First-principles data

BiIn<sub>2</sub>Se (#166) by rMS-RPBEl → mean carrier speed at the Fermi energy 9.258 10⁵ m/s
AuNiAg<sub>2</sub> (#123), P = 3 GPa by DFT-LDA → mean carrier speed at the Fermi energy 5.006 10⁵ m/s
Sn<sub>3</sub>Mg (#221) by hybrid DFT (HSE06) (remark: doubtful) → mean carrier speed at the Fermi energy 9.560 10⁵ m/s
hcp ruthenium metal (#194) by HSE12s (remark: doubtful) → mean carrier speed at the Fermi energy 9.276 10⁵ m/s
Ni<sub>3</sub>Cr (#47), +1.5% biaxial strain in (001), no Poisson relaxation by optB86b-vdW → mean carrier speed at the Fermi energy 2.386 10⁵ m/s, degree of spin polarisation around E<sub>F</sub> 2.41 %, largest atomic spin magnetic moment 0.138 μ_B
CoTa (#221), -3% biaxial strain in (001), no Poisson relaxation by DFT (PBEsol) (remark: not the ground state) → mean carrier speed at the Fermi energy 3.754 10⁵ m/s, largest atomic spin magnetic moment 0.000 μ_B, mean in-plane stress σ<sub>∥</sub> (positive = tensile) -11.56 GPa
AuFe (#166) by DFT-LDA (remark: doubtful) → mean carrier speed at the Fermi energy 3.721 10⁵ m/s
FeSc<sub>2</sub>Mg (#123), (001)-plane biaxial strain: -1% by DFT (PBEsol) (remark: doubtful) → mean carrier speed at the Fermi energy 3.349 10⁵ m/s
MoP<sub>2</sub> (molybdenum diphosphide) (#191) by DFT (PBEsol) (remark: doubtful) → mean carrier speed at the Fermi energy 5.666 10⁵ m/s
Bi<sub>2</sub>In (#191), -0.8% uniaxial strain parallel to [1-100] by DFT (PBEsol) (remark: doubtful) → mean carrier speed at the Fermi energy 10.33 10⁵ m/s
CV<sub>2</sub> (#164), (11-20)-plane biaxial strain: -1% by DFT (r2SCAN) → mean carrier speed at the Fermi energy 2.402 10⁵ m/s, elastic strain energy 3.494 meV/atom, mean in-plane stress σ<sub>∥</sub> (positive = tensile) -5.346 GPa
Nb<sub>3</sub>Al (triniobium aluminide) (#123) by r2SCAN-L (remark: doubtful) → mean carrier speed at the Fermi energy 3.314 10⁵ m/s